Ce2Ba2O5 (Pbam, No. 55) / r2SCAN+U / V/N 19.8 A^3/atom
NaN2H5 (Cc, No. 9) / DFT (r2SCAN) / V/N 9.7 A^3/atom